Mg2LaCd3 in Amm2 was studied in r2SCAN meta-GGA (remark: doubtful: the cell and its end members may not have kept one structure), where its ΔE_mix vs. I4/mmm MgLa2 and I4/mmm MgCd2 equals -116.3 meV/atom.